LaRuGe (space group No. 129) was studied in r2SCAN, where its r2SCAN square-wire resistivity ρ (w = 8 nm, T = 300 K, any SOC correction included) equals 64.7 μΩ cm, its τ_Drude (300 K, r2SCAN, SOC-corrected where applicable) equals 6.8 fs, its r2SCAN Ziman electron-phonon resistivity at 77 K, SOC-corrected where applicable equals 13.00 μΩ cm, its r²SCAN intraband plasma frequency with spin-orbit coupling correction, if any equals 3.24 eV, its temperature coefficient of the phonon-limited resistivity at 300 K (r2SCAN, with any spin-orbit correction) equals 0.351 % per K and its resistivity anisotropy ρ_max/ρ_min equals 1.44.

AgOF (space group P21/c) was studied in r2SCAN, where its computed bandgap equals 0.2 eV.